{"formula": "CH3I adsorbed on Si-terminated TiSi(210) (axes b < c < a)", "xc": "detailed balance with unit sticking on optB88-vdW//rev-vdW-DF2", "remark": "the same calculation in rev-vdW-DF2 missed its lab check on binding energies", "log10 of the desorption rate constant in s⁻¹ (200 °C)": 5.6, "log10 of the desorption rate constant in s⁻¹ (300 °C)": 7.2, "log10 of the desorption rate constant in s⁻¹ (400 °C)": 8.3}
{"formula": "LaF3(0001)", "case": "reaction La* + 3 F* + 3 H2(g) → La vacancy + LaH3(g) + 3 HF(g) at a top La atom (originally bonded to 9 F), 1.33 nm² cell", "xc": "RPBE//r2SCAN+rVV10", "remark": "r2SCAN+rVV10 missed its lab check on which materials etch", "overall reaction energy per atom removed [eV]": 10.41}